DFT results

## BaPdGe$_3$ in I4mm, no. 107
MACE-MPA-0 (machine-learned potential) results
formation energy: -0.6 eV per atom

## SrRuNi in Imma, no. 74
r2SCAN results
formation energy: 0.2 eV per atom

## ordered Mg$_{0.4}$Zn$_{0.6}$Se$_{0.8}$Te$_{0.2}$ in R3m, no. 160
r²SCAN+rVV10 results
remark: doubtful: it includes the strain energy of another functional's geometry
formation energy: -0.9 eV per atom

## ordered BeSnP$_{0.5}$As$_{1.5}$ in C2, no. 5
N12 results
formation energy: -0.2 eV per atom

## RbLi2As in Fm-3m
SevenNet-l3i5 (machine-learned potential) results
formation energy: -0.4 eV per atom

## HfNbRh$_6$ in P4/mmm, no. 123
PET-OMat-S (machine-learned potential) results
formation energy: -0.6 eV per atom

## Ag$_2$TlBiI$_4$Br$_2$ in P1, no. 1
MACE-MPA-0+D3(BJ) (machine-learned potential) results
formation energy: -0.7 eV per atom

## ordered YCuTe$_{1.5}$S$_{0.5}$ in Cm, no. 8
PBEsol results
formation energy: -1.0 eV per atom

## Sn2Se5 in C2/m
PET-MAD-S 1.6 (machine-learned potential) results
formation energy: -0.1 eV per atom

## ScInSb$_2$Se$_6$ in R3m, no. 160
optB88-vdW results
remark: doubtful: it includes the strain energy of another functional's geometry
formation energy: -0.7 eV per atom

## BiCrF6 in R-3
RPA@r²SCAN results
formation energy: -2.6 eV per atom

## ordered In$_{0.8}$Al$_{0.2}$P$_{0.8}$Sb$_{0.2}$ in Imm2, no. 44
HSE06 results
remark: doubtful: it includes the strain energy of another functional's geometry
formation energy: -0.3 eV per atom